Computed values

| Formula | Symmetry | System | Method | Result | observed |
|---|---|---|---|---|---|
| Hf4CuGe4 | Pnma | - | DFT-r2SCAN | mass density 11.19 g/cc; energy above the convex hull of competing phases 63 meV/atom; energy of cohesion 5.57 eV/atom; N(EF) 0.44 per eV per atom | - |
| IrAgTe₄ | P2/m, no. 10 | - | r2SCAN+rVV10 | mass density 8.47 g/cc; energy above the convex hull of competing phases 29 meV/atom; energy of cohesion 3.61 eV/atom; N(EF) 0.27 per eV per atom | - |
| LiGdP4O12 | C2/c | - | DFT-r2SCAN | mass density 3.55 g/cc; energy above the convex hull of competing phases -21 meV/atom; energy of cohesion 5.61 eV/atom | - |
| beta-Al₃Y | R3̄m, no. 166 | - | DFT-PBEsol | mass density 3.71 g/cc; energy above the convex hull of competing phases -27 meV/atom; N(EF) 0.31 per eV per atom | Al3Y (phase not stated): density 3.613 g/cm³ (X-ray density) |
| GaCu₂BO₄ | I4̄, no. 82 | - | DFT-r2SCAN | mass density 5.78 g/cc; energy above the convex hull of competing phases 182 meV/atom; energy of cohesion 4.98 eV/atom | - |
| AgOF | Immm, no. 71 | - | r2SCAN+rVV10 | mass density 6.10 g/cc; energy above the convex hull of competing phases 39 meV/atom; energy of cohesion 3.06 eV/atom | - |
| Mn₃₁NiN₃₂ | I4/mmm, no. 139 | - | DFT-r2SCAN | mass density 6.26 g/cc; energy above the convex hull of competing phases 8 meV/atom; energy of cohesion 4.59 eV/atom; N(EF) 0.31 per eV per atom | - |
| TbPt2Be2 | I4/mmm | - | DFT-r2SCAN | mass density 12.10 g/cc; energy above the convex hull of competing phases 76 meV/atom; N(EF) 0.40 per eV per atom | - |
| Na12Co4NbO4(CO3)4(PO4)3 | P1 | - | DFT-HSE06 | mass density 3.16 g/cc; energy above the convex hull of competing phases 16 meV/atom | - |
| GdAuTe2 | P-421m | - | r2SCAN+rVV10 | mass density 8.80 g/cc; energy above the convex hull of competing phases 59 meV/atom; energy of cohesion 4.27 eV/atom | - |
| spinel TiCo₂O₄ | Fd3̄m, no. 227 | - | DFT-r2SCAN | mass density 5.14 g/cc; energy above the convex hull of competing phases 50 meV/atom; energy of cohesion 5.70 eV/atom | density 5.1 g/cm³ |
| TlVO3 | Pbcm | - | r2SCAN+rVV10 | mass density 6.25 g/cc; energy above the convex hull of competing phases 5 meV/atom; energy of cohesion 5.28 eV/atom | density 6.09 g/cm³ (290 K) |
| LaAsO₄ | I4₁/a, no. 88 | - | DFT-r2SCAN | mass density 5.77 g/cc; energy above the convex hull of competing phases 8 meV/atom; energy of cohesion 5.60 eV/atom | - |
| Tl3ErSe3 | P21/m | - | DFT-r2SCAN | mass density 7.49 g/cc; energy above the convex hull of competing phases -4 meV/atom | - |
| Ca5Nb5O17 | Pnnm | - | DFT-r2SCAN | mass density 4.46 g/cc; energy above the convex hull of competing phases 27 meV/atom; energy of cohesion 6.52 eV/atom; N(EF) 0.10 per eV per atom | - |
| Pt2Mo-type VNi2 | Immm | - | r2SCAN+rVV10 | mass density 8.47 g/cc; energy above the convex hull of competing phases -10 meV/atom; energy of cohesion 5.15 eV/atom; N(EF) 0.81 per eV per atom | - |
| GdV2O4 | Pnma | - | r2SCAN+rVV10 | mass density 7.09 g/cc; energy above the convex hull of competing phases 41 meV/atom; energy of cohesion 6.64 eV/atom | - |
| Al₂BiNdO₆ | R3, no. 146 | - | DFT-HSE06 | mass density 7.80 g/cc; energy above the convex hull of competing phases 46 meV/atom | - |
| cubic perovskite NbCaO₃ | Pm3̄m, no. 221 | - | r2SCAN+rVV10 | mass density 4.74 g/cc; energy of cohesion 6.53 eV/atom; N(EF) 0.235 per eV per atom | - |
| wolframite-type MoMnO₄ | - | - | r2SCAN+rVV10 | mass density 5.39 g/cc; energy above the convex hull of competing phases -74 meV/atom; energy of cohesion 5.68 eV/atom | MoMnO4 (C2/m): density 4.05 g/cm³ |
| Pt₂BaP₃ | P2₁/c, no. 14 | - | DFT-r2SCAN | mass density 7.58 g/cc; energy above the convex hull of competing phases -20 meV/atom; energy of cohesion 4.97 eV/atom | - |
| SnZr₃O₈ | P4̄3m, no. 215 | - | DFT-r2SCAN | mass density 6.41 g/cc; energy above the convex hull of competing phases 48 meV/atom; energy of cohesion 6.81 eV/atom | - |
| TaY₃O₄Br₆ | P6₃/m, no. 176 | no spin | r2SCAN+rVV10 | mass density 5.39 g/cc; energy of cohesion 5.70 eV/atom | - |
| orthorhombic ScLaO₃ | Pnma, no. 62 | - | DFT-r2SCAN | mass density 5.78 g/cc; energy above the convex hull of competing phases -62 meV/atom; energy of cohesion 7.12 eV/atom | density 5.786 g/cm³ (perovskite, from unit-cell volume) |